crystal & symmetry & case & functional & remark & result \\
\hline
Ta4MoC4 (tantalum molybdenum carbide) & I4/m & - & r2SCAN & - & electronic DOS in a window of about ±0.2 eV centered on the Fermi energy 0.233 states/eV per atom \\
BaVNiP2 & I-4m2 & +1.6% biaxial strain in the (110) plane, other dimensions held & r2SCAN & - & electronic DOS in a window of about ±0.2 eV centered on the Fermi energy 0.347 states/eV per atom; spin polarisation of the electronic states near the Fermi level 53.92 %; largest local magnetic moment (spin contribution) 1.310 μB; ΔE vs. the undeformed cell 5.488 meV/atom; direction-averaged in-plane stress σ_ip (positive for tension) 2.709 GPa \\
TaPd2 intermetallic & Cmcm & biaxially strained by +0.8% in the (001) plane & HSE06 & doubtful & electronic DOS in a window of about ±0.2 eV centered on the Fermi energy 0.321 states/eV per atom; ΔE vs. the undeformed cell 2.781 meV/atom; direction-averaged in-plane stress σ_ip (positive for tension) 3.507 GPa \\
Ce2Ru2Zn intermetallic & Immm & lattice fixed to that of La2Ru2Zn & LDA (VWN) & - & electronic DOS in a window of about ±0.2 eV centered on the Fermi energy 1.902 states/eV per atom \\
LaYAuZn intermetallic & P4mm & - & WC & - & electronic DOS in a window of about ±0.2 eV centered on the Fermi energy 0.866 states/eV per atom; avg. Fermi velocity v_F 3.065 10⁵ m/s \\
IrPt5 intermetallic & C2/m & - & r2SCAN & - & electronic DOS in a window of about ±0.2 eV centered on the Fermi energy 1.513 states/eV per atom \\
YScAl4 intermetallic & F-43m & - & HISS & - & electronic DOS in a window of about ±0.2 eV centered on the Fermi energy 0.462 states/eV per atom; Voigt–Reuss–Hill shear modulus 71.41 GPa; VRH-averaged elastic modulus E 169.8 GPa; elastic constant C11 200.7 GPa; elastic constant C12 36.18 GPa; elastic constant C44 64.96 GPa \\
CaF2-type nickel disilicide & - & biaxially strained by +2.25% in the (110) plane & rVV10 & - & electronic DOS in a window of about ±0.2 eV centered on the Fermi energy 0.324 states/eV per atom; avg. Fermi velocity v_F 6.616 10⁵ m/s; ΔE vs. the undeformed cell 7.716 meV/atom; direction-averaged in-plane stress σ_ip (positive for tension) 4.443 GPa \\